First-principles data

| compound | symmetry | case | method | result |
|---|---|---|---|---|
| NbRbS5 | P21/c | - | r²SCANh | formation energy -0.98 eV per atom |
| CaRhP | Pnma | - | r²SCAN+rVV10 | bulk modulus 87 GPa |
| (103)-oriented low-temperature Al11Mn4 surface | - | - | DFT-r2SCAN | surface energy 1.54 J/m² |
| Cu2ZnSiS4 | Pc | (010) surface | r²SCAN+rVV10 | ionization potential 5.27 eV |
| AlPd2Y2 | Immm | - | DFT-r2SCAN | computed band gap 0.00 eV |
| SnHgRb2Te4 | I-42m | - | HSEsol | computed least direct gap 1.67 eV; computed band gap with spin-orbit coupling 1.01 eV; density 5.85 g/cm³; energy above competing phases -16 meV/atom |
| Al2Te2Se | Cc | temperature: 600, bands: hse06, doping: 19 | Boltzmann transport at a constant relaxation time (r²SCAN's bands fitted to HSE06's, with spin-orbit coupling) | Seebeck coefficient with 10¹⁹ holes per cm³ at 600 K from the bands alone 404 μV/K; conductivity mass with 10¹⁹ holes per cm³ at 600 K 1.08 mₑ; complexity factor with 10¹⁹ holes per cm³ at 600 K 1.1; peak power factor with holes at 600 K for 10 fs 16.7 μW/(cm K²); peak power factor with holes at 600 K for 10 fs along the best axis 21.2 μW/(cm K²); ratio of the best axis's peak power factor with holes at 600 K to the worst axis's at that doping 1.7 |
| orthorhombic InS | - | - | phonons at Γ and the response to a field (r²SCAN+rVV10) | static permittivity, as AMSET was given it 15.4; polar phonon's effective energy 33 meV |
| FeVO4 | Cmcm | gap: HSE06, wavelength: 193, thickness: 500 | r²SCAN+U with independent particles and HSE06's gap, where absorption reaches 1 per μm | photon energy at which absorption reaches 1 per μm 3.57 eV |
| Cu2Pt5Ge | Cmmm | - | r²SCAN, with independent particles | film's extinction coefficient k at 248 nm 2.01; film's refractive index n at 248 nm 1.77 |
| (106)-oriented Mo5Ta6Ti surface | P4/mmm | - | r²SCAN+rVV10 | work function 4.81 eV |
| Mo2Ba3O7 | I4/mmm | - | r²SCAN+U, with HSE06's ε∞ | highest vibration at Γ, with the longitudinal shift 653 cm⁻¹ |